According to PBEsol, O diffusion along the Σ27 (115)[1-10] symmetric tilt grain boundary in fcc Cu (remark: the same calculation in r2SCAN missed its lab check) has a segregation energy from its most stable site in bulk Cu (negative if bound) of -0.80 eV.
At the RPBE level, C diffusion along the coincidence interface of Cu(111) with bcc Ta(110) (14:10 surface cells in registry, relative rotation 10.2°, tantalum strained by 3.1% and -2.7%) (remark: the same calculation in r2SCAN missed its lab check; an idealized interface; may depend on the cell's width; the defect probably lies lower away from the interface) shows a segregation energy from its most stable site in bulk Cu (negative if bound) of -3.29 eV.
At the RPBE level, interfacial diffusion of Zn at the Cu(111)/β-Si3N4(0001) coincidence interface (9:1 heterointerface supercell, azimuthal angle 0°, misfit strain of -0.3% and -0.3% accommodated in Si3N4) (remark: the same calculation in r2SCAN missed its lab check; an idealized interface) shows a segregation energy from its most stable site in bulk Cu (negative if bound) of -0.11 eV.
According to PBEsol, Pt diffusion along the coincidence interface of Cu(111) with Si-terminated 3C-SiC(111) (13:9 heterointerface supercell, azimuthal angle 13.9°, misfit strain of -1.4% and -1.4% accommodated in SiC) (remark: the same calculation in r2SCAN missed its lab check; an idealized interface) has a segregation energy from its most stable site in bulk Cu (negative if bound) of -0.43 eV.